Computed values

We ran r²SCAN on tetragonal ScRh$_{2}$Si$_{2}$ in I4/mmm, no. 139 and found that its bulk modulus is 177 GPa.
When rhombohedral Hf$_{2}$V$_{3}$Ir in R$\bar{3}$m, no. 166 is calculated with r²SCAN, the permittivity at 633 nm (ε1) is -7.5 and the permittivity at 633 nm (ε2) is 36.
When tetragonal Sc$_{5}$Ni$_{2}$Cu in I4/mcm, no. 140 is calculated with r²SCAN, the field gradient Vzz (Ni) is -4.08 ×10²¹ V/m², the field gradient's asymmetry (Ni) is 0.08, the quadrupole coupling size (Ni) is 16.0 MHz, the highest NQR line (Ni) is 8.00 MHz, the field gradient Vzz (Cu) is 2.15 ×10²¹ V/m² and the field gradient's asymmetry (Cu) is 0.00.
When Ca2Pd2Pt4P in I4/mmm is calculated with r²SCAN, the absorption of a small sphere in water (400 to 700 nm) is 18 μm²/μm³ and the absorption of a small sphere in water (700 to 1350 nm) is 6.1 μm²/μm³.
We ran r²SCAN on orthorhombic Mg$_{8}$NiIn$_{2}$ in Immm, no. 71 and found that its mean Bader charge (Mg) is 1.38 e, its mean Bader charge (Ni) is -4.84 e and its mean Bader charge (In) is -3.10 e.
We ran r²SCAN on monoclinic NaSbP$_{2}$S$_{6}$ in P2$_{1}$/c, no. 14 and found that its energy of formation is -0.53 eV per atom.
When hexagonal BaAg$_{3}$Te$_{3}$ in P6$_{3}$/m, no. 176 is calculated with r2SCAN+rVV10, the plasma frequency is 1.87 eV, the rms Fermi velocity is 2.69 ×10⁵ m/s, the resistivity times mean free path is 39.6 ×10⁻¹⁶ Ω m², the lowest plasma frequency is 1.54 eV, the highest plasma frequency is 2.41 eV and the resistivity times mean free path along best axis is 24.2 ×10⁻¹⁶ Ω m².
When Zr2AlAs in Amm2 is calculated with r²SCAN, the states at the Fermi level is 0.27 per eV per atom.